Computed values

initially clean α-Al2O3(0001) after substitution of O by 2 Cl (2.9 nm⁻²), recoil ejection of AlCl from the surface, kick along the outward normal to the group fragment of 1 Al and 1 Cl as a whole with ligands that it shared with its neighbours, which has 3 Al-O and 1 Cl-Al bonds to the surface and whose Al lies 2.31 Å below the highest atom, 1.37 nm² cell at 0 K / r2SCAN / ⟨d(Al-O)⟩ to the surface before the kick 1.77 Å / Cl–Al distance (bond to the surface, before recoil) 2.54 Å / Al–Cl distance inside the group before the recoil kick 2.19 Å / summed Bader atomic charges of the moiety before the momentum kick 1.66 e / pre-recoil Bader charge Q_B of the Al that receives the kick 2.46 e / mean Bader charge ⟨q_Al⟩ of its bonding partners before the recoil 2.44 e